Calculated properties

Crystal; Space group; Case; Theory; Remark; Result
tungsten arsenide (W5As4); I4/m, #87; -; PET-MAD-S 1.6 (machine-learned potential); -; formation energy from the elements -0.03 eV/atom
LiCa2NSe; P4/mmm, #123; C(N), site fraction 1/8; r2SCAN+rVV10; doubtful: it includes the strain energy of another functional's geometry; substitution energy E_sub 4.10 eV
ordered Mg0.8Zn0.2Y; P4/mmm, #123; (110) face, 10.3 Å thick; DFT-r2SCAN; -; surface energy per unit area 1.06 J/m²
nickel platinum silicide (Ni3Pt5Si4); I-42m, #121; -; PET-OMat-S (machine-learned potential); -; formation energy from the elements -0.62 eV/atom
Mg2Hg8S2Te7Se; Pm, #6; -; DFT-PBEsol; -; E_mix (ref. MgHg4SSe4 and MgHg4STe4, both R3m) -11.77 meV atom⁻¹
ordered CdS0.4Se0.6; Cm, #8; Al(Cd) (site 4 of 5), site fraction 1/15; AM05; doubtful: the moment doesn't fit the electron count, so bands are partly filled on this k-mesh; "cell spin magnetic moment 0.552 Bohr magnetons; maximum local spin moment 0.033 Bohr magnetons"
Pb2STe; R3m; (11-20) surface, 8.5 Å film; MS0; doubtful: it includes the strain energy of another functional's geometry; surface energy per unit area 0.26 J/m²
intermetallic Nb6FeSn2; P31m, #157; V(Nb) (q = 0) (13-fold site), 27-atom cell, chemical potentials of the pure elements; MACE-MPA-0 (machine-learned potential); -; energy of formation 1.41 eV
GaAl2P3; Cc; -; PET-OMAD-S (machine-learned potential); -; formation energy from the elements -0.51 eV/atom
intermetallic MnCoPtGa; -; (110) film, thickness ≈ 8 Å, Fe substituted for the outermost Co; DFT-PBEsol; -; "N(E) within ~0.2 eV of E_F 0.834 states/eV per atom; spin polarization P close to the Fermi level -36.28 %; maximum local spin moment 3.658 Bohr magnetons"
Ba2Al3; P-1; -; HSE12s; -; N(E) within ~0.4 eV of E_F 0.512 states/eV per atom
intermetallic MgHf2Ni4Al; P-3m1, #164; (11-20) face, 10.3 Å thick; MACE-MPA-0 (machine-learned potential); -; surface energy per unit area 1.69 J/m²
silver gold sulfide (Ag3AuS2); Ibam, #72; -; PET-OMAD-S (machine-learned potential); "doubtful: it relaxed to a cell whose proportions differ from the given one's by over 8%; without LO-TO splitting"; maximum zone-center phonon frequency (no LO-TO splitting) 287 cm-1
intermetallic CaAg2In; Fm-3m, #225; (110) face, 4.9 Å thick; DFT-HSE06; doubtful: it includes the strain energy of another functional's geometry; surface energy per unit area 0.61 J/m²
strontium manganese antimonide (SrMnSb2); P4/nmm, #129; (100) face, 8.7 Å thick; DFT-HSE06; not the ground state; net magnetic moment μ 1.01 Bohr magnetons per atom
intermetallic Pt5PdCu4; P4/mmm, #123; -; DFT-PBEsol; -; compression modulus 231 GPa